formula	functional	stretched Si-Cl bond length in the TS geometry (bond breaking) [Å]	TS imaginary mode frequency with a frozen slab (absolute value) [cm⁻¹]	Q_ads^TS (Bader, net) [e]	ZPE correction to the forward barrier [eV]
the reaction SiCl2F* → SiClF* + Cl* on Co/Si-terminated CoSi2(110)	rev-vdW-DF2	2.59	26	-0.30	-0.01